DFT results

With HSE06 hybrid DFT, we obtain for a (001)-oriented surface of Rb2CdO2 [Pbcn] (film thickness 12.6 Å) a CBM depth below vacuum of 1.30 eV.
With DFT (PBEsol), we obtain for a (10-11)-oriented surface of ilmenite-type sodium manganese trichloride (film thickness 16.2 Å) a CBM depth below vacuum of 3.42 eV.
Calculations on the (11-20) surface of Hf2PtNiSi2 [R3m] (4.2 Å film) with r²SCAN+rVV10 yield a CBM depth below vacuum of 3.86 eV.
With r2SCAN meta-GGA, we obtain for a (100)-oriented surface of CdHg4STe4 [Imm2] (film thickness 9.0 Å) a CBM depth below vacuum of 4.24 eV.